We ran r2SCAN meta-GGA on YScAu2Ge2 in P3m1 and found that its mean atomic volume is 19.8 Å3/atom.
When SrAg2PbCl6 in #148 (pressurized to 4.5 GPa) is calculated with HISS, the theoretical minimum direct band gap is 5.220 eV.